Computed values

We ran hybrid DFT (HSE06) on intermetallic MnFeAl₂ (I-4m2, No. 119) and found that its DOS near E_F (about ±0.2 eV) is 0.347 states/eV per atom, its spin polarisation near the Fermi level is -53.44 % and its maximum site-projected spin moment is 3.460 μ_B.
When the (110) surface of intermetallic Co₃CuAl₂ (P4mm, No. 99) (3.9 Å slab) is calculated with HISS, the DOS near E_F (about ±0.2 eV) is 0.220 states/eV per atom and the maximum site-projected spin moment is 1.895 μ_B.
When the (110) surface of Sc3RhGa2 (P4/mmm) (4.6 Å film) is calculated with r²SCAN+D3(BJ)-ATM, the DOS near E_F (about ±0.2 eV) is 1.071 states/eV per atom.
We ran HISS on the (10-10) surface of Ti₂Co₃Si (titanium cobalt silicide) (P6₃/mmc, No. 194) (12.4 Å slab) and found that its DOS near E_F (about ±0.2 eV) is 0.459 states/eV per atom.
When the (100) surface of Mn₄CuO₈ (manganese copper oxide) (C2/m, No. 12) (11.3 Å slab) is calculated with DFT-PBEsol, the DOS near E_F (about ±0.2 eV) is 0.322 states/eV per atom, the spin polarisation near the Fermi level is -51.83 % and the maximum site-projected spin moment is 3.324 μ_B.
When the (10-10) surface of La3Pd2CuIn3 (P-62m) (19.7 Å film) is calculated with hybrid DFT (HSE06), the DOS near E_F (about ±0.2 eV) is 0.570 states/eV per atom.
We ran DFT-PBEsol on intermetallic CrPd₄ (I4/m, No. 87) (remark: not the ground state) and found that its DOS near E_F (about ±0.2 eV) is 1.290 states/eV per atom, its spin polarisation near the Fermi level is 57.99 %, its Hill-averaged shear modulus G_H is 62.74 GPa, its E_Hill is 169.3 GPa, its C11 is 259.1 GPa and its C12 is 141.5 GPa.
When a film with its surfaces parallel to the (100) planes of intermetallic LaAuGaAl₂ (film thickness ca. 9 Å, Miller indices {100} in the underlying tetragonal lattice, Zn substitution at the outermost Al positions) is calculated with hybrid DFT (HSE06), the DOS near E_F (about ±0.2 eV) is 0.437 states/eV per atom.
We ran HISS on the (001) surface of intermetallic Au₆CuIn₂ (P4₂/mnm, No. 136) (4.0 Å slab) (remark: doubtful) and found that its DOS near E_F (about ±0.2 eV) is 0.388 states/eV per atom.
We ran DFT (r2SCAN) on the (100) surface of TiTaMo3 (Fmm2) (9.5 Å film) and found that its DOS near E_F (about ±0.2 eV) is 1.076 states/eV per atom.
When the (101) surface of intermetallic Sc₅Pd₄Zn (P4/mmm, No. 123) (9.6 Å slab) is calculated with hybrid DFT (HSE06), the DOS near E_F (about ±0.2 eV) is 0.475 states/eV per atom.
When the (001) surface of intermetallic TiTa₂W₄ (C2/m, No. 12) (21.3 Å slab) is calculated with DFT-PBEsol, the DOS near E_F (about ±0.2 eV) is 0.760 states/eV per atom.
We ran r²SCAN+rVV10 on the (101) surface of CaCoSb₂ (calcium cobalt antimonide) (P4/nmm, No. 129) (7.8 Å slab) and found that its DOS near E_F (about ±0.2 eV) is 0.540 states/eV per atom, its spin polarisation near the Fermi level is 14.49 % and its maximum site-projected spin moment is 2.040 μ_B.
We ran optB88-vdW on the (110) surface of TiPtCuAl (F-43m) (8.6 Å film) and found that its DOS near E_F (about ±0.2 eV) is 0.622 states/eV per atom.
We ran hybrid DFT (HSE06) on the (10-10) surface of intermetallic MgYAl (P-62m, No. 189) (19.0 Å slab) and found that its DOS near E_F (about ±0.2 eV) is 0.433 states/eV per atom.
We ran DFT (r2SCAN) on a (110) film of WIr2Ga (about 10 Å thick) and found that its DOS near E_F (about ±0.2 eV) is 0.581 states/eV per atom.
When the (10-10) surface of Y3NiZn2Al3 (P-62m) (12.0 Å film) is calculated with HISS (remark: doubtful: the k-mesh, or the interpolation on it, may be too coarse), the DOS near E_F (about ±0.2 eV) is 0.481 states/eV per atom.
We ran DFT (r2SCAN) on a film with its surfaces parallel to the (110) planes of intermetallic AuCu₂Zn (film thickness ca. 9 Å, Miller indices {101} in the underlying tetragonal lattice, Cd substitution at the outermost Au positions) and found that its DOS near E_F (about ±0.2 eV) is 0.296 states/eV per atom.
We ran vdW-DF-cx on the (010) surface of Ni₂Ti₂GeSi (Pmc2₁, No. 26) (7.0 Å slab) and found that its DOS near E_F (about ±0.2 eV) is 1.030 states/eV per atom.
When the (100) surface of SrNi2P2 (I4/mmm) (15.6 Å film) is calculated with DFT-PBEsol, the DOS near E_F (about ±0.2 eV) is 0.640 states/eV per atom.
We ran DFT (r2SCAN) on the (001) surface of TaVB₃ (tantalum vanadium boride) (Cmcm, No. 63) (4.6 Å slab) and found that its DOS near E_F (about ±0.2 eV) is 0.462 states/eV per atom.
We ran hybrid DFT (HSE06) on the (110) surface of intermetallic Pd₂AgGa (P4/mmm, No. 123) (6.2 Å slab) (remark: doubtful) and found that its DOS near E_F (about ±0.2 eV) is 0.225 states/eV per atom.
When a (11-20) film of PdAuCuSn2 (about 9 Å thick (on the ordered crystal's own axes), with In for the outermost Sn) is calculated with hybrid DFT (HSE06), the DOS near E_F (about ±0.2 eV) is 0.328 states/eV per atom.
We ran HSEsol on intermetallic MoAl (P4/nmm, No. 129) and found that its DOS near E_F (about ±0.2 eV) is 0.356 states/eV per atom and its ⟨v_F⟩ is 5.922 10⁵ m/s.